DFT results

the aqueous cleavage of the Ge-H bond of GeH2(GeH3)-H (a cluster model of germanium) by OH⁻ with N(CH3)4⁺, 3 further explicit waters, etchant at 1 mol/L, its parts already together, direct path with no adduct; PBE0-D3(BJ)/SMD//B3LYP-D4 (remark: this method missed its lab check; the change with temperature is unreliable; rough, as its top isn't a saddle; ωB97M-V's barriers for Ge and SiGe are far above those from measured etch rates); log10 of the Eyring rate per bond in s⁻¹ (80 °C, 1 mol/L of preassociated etchant) -5.1
the gas-phase oxidative addition RhH(PF3)3 + SiH2Cl2 → RhH(SiH2Cl)Cl(PF3)3; r2SCAN-D4//ωB97X-D3(BJ) (remark: the same calculation in ωB97M-V missed its lab check on transition metals' reaction enthalpies; the path may end in a higher isomer of the product); reaction enthalpy at 298 K -32.5 kJ/mol
zinc-blende InAs in F-43m, interstitial Zn, charge state +2, free-carrier scattering neglected, defect concentration 1 × 10²⁰ cm⁻³; PBEsol (partly with r2SCAN force constants) + T-matrix and Boltzmann transport (remark: the same calculation in r2SCAN missed its lab check on dopants that give free carriers; the defect's scattering is probably a little low; the host's gap nearly or wholly closes in this functional); lattice thermal conductivity at 200 K 18.2 W/(m K); lattice thermal conductivity at 400 K 9.60 W/(m K); lattice thermal conductivity at 600 K 6.38 W/(m K)
aqueous-phase Si–N bond breaking by H$_{3}$PO$_{4}$ in silicon nitride modeled by the Si(NH$_{2}$)$_{3}$-NH$_{2}$ cluster, 1 M etchant, 6 more waters treated explicitly, associative channel; ωB97M-V/SMD//B3LYP-D4 (remark: this method missed its lab check); electronic energy of the reactant complex relative to the separated reactants -90.6 kJ/mol; electronic energy of the first transition state relative to the separated reactants (Si-O forms and H transfer) -57.1 kJ/mol; electronic energy of the intermediate relative to the separated reactants (adduct) -174.8 kJ/mol; electronic energy of the second transition state relative to the separated reactants (Si-N breaks) -110.4 kJ/mol; electronic energy of the product complex relative to the separated reactants -197.2 kJ/mol
3C-SiC, Br on the C site, charge state +1, free-carrier scattering neglected, defect concentration 1 × 10²⁰ cm⁻³; HSE06 (partly with r2SCAN force constants) + T-matrix and Boltzmann transport (remark: the same calculation in r2SCAN missed its lab check on dopants that give free carriers; the defect's scattering is probably a little low; from a small supercell, whose images affect the defect strongly); mean phonon-defect scattering rate from the force-constant change alone (2 THz) 0.14 ns⁻¹; mean phonon-defect scattering rate from the force-constant change alone (3 THz) 0.98 ns⁻¹; mean phonon-defect scattering rate from the force-constant change alone (4 THz) 5.2 ns⁻¹; mean phonon-defect scattering rate from the force-constant change alone (6 THz) 250 ns⁻¹; mean phonon-defect scattering rate from the force-constant change alone (8 THz) 110 ns⁻¹; mean phonon-defect scattering rate from the force-constant change alone (12 THz) 100 ns⁻¹
Nb$_{2}$N in P-31m, Be on the Nb site; r2SCAN meta-GGA; Bader charge of Be 1.10 e; magnetic moment of Be 0 μB; relaxation volume -3.3 Å³; shortest Be-N distance 1.73 Å
ordered Hf$_{0.5}$Zr$_{0.5}$O$_{2}$ in Pc, pair made of a vacancy on the O sublattice and Sc on the Hf site, at an O site coordinated by 2 Hf and 1 Zr (mean distance 2.11 Å), magnetic moment 1 μB in charge state -2 and 0 μB in charge state -3, metastable configuration in charge state -2; DD-r2SCAN (remark: the pair isn't bound at some charges; such values missed their lab check); vertical photoionization energy (electron release from charge -3) 1.66 eV
interstitial O near the Si(001)/HfO$_{2}$ interface, 7.1 Å into the amorphous HfO2 from interface 2, the lower (001) face of Si against HfO2, bonded to 2 Hf + 1 O at charge 0, bonded to 3 Hf at charge -2, Fermi level at the VBM of Si, against O2 molecules; r2SCAN meta-GGA (remark: one site in one model; not checked against measurements); formation energy (charge 0) 1.06 eV
zinc-blende Al$_{0.67}$Sc$_{0.33}$N co-doped with 2.08% Hf on the cation sublattice and 2.08% C on the anion sublattice, stress-free, Al$_{31}$Sc$_{16}$HfCN$_{47}$ SQS supercell, one configuration; r2SCAN+rVV10; effective coordination number of N 3.8; mean bond length of N 1.956 Å; effective coordination number of C 4.0; mean bond length of C 2.007 Å
amorphous Ga2O3, O atom (bonded to 3 Ga; 3.33 Å from the defect) (the higher in coupling of 2 such) at an O vacancy (charge +2; the missing O was bonded to 3 Ga; nearest metals Ga at 1.7 Å, Ga at 2.0 Å, Ga at 2.8 Å, Ga at 3.3 Å and Ga at 3.3 Å); LAK on r2SCAN geometries (remark: such values missed their lab check; a learned potential made the glass; includes a lasting rearrangement of the glass); quadrupole coupling C_Q of ¹⁷O 6.43 MHz
GaAlAs$_{2}$ in the P-4m2 structure with 6.25% substitution of Ga by Cd (6.8×10²⁰ cm⁻³), periodically doped ordered alloy, neutral impurities, r2SCAN cell parameters from before doping, excluding SOC; HSE06 on r2SCAN geometries (remark: not checked against measurements); Fermi level below the valence band edge (undoped host with as many holes in rigid bands) 0.188 eV; density of states at the Fermi level (undoped host with as many holes in rigid bands) 5.7e+21 per eV per cm³
wurtzite GaN, pair made of a vacancy on the Ga sublattice and S on the N site, charge -1, spin 1/2, about C1 symmetry, nucleus: Ga with 4 N at 1.92 to 1.95 Å, 1.94 Å from the atom with the most spin; DD-PBE0 on HSE06 geometries (remark: the isotropic part lacks core polarization); isotropic ⁶⁹Ga hyperfine coupling a -92.9 MHz; axial ⁶⁹Ga hyperfine coupling b (A∥ = a + 2b) 3.36 MHz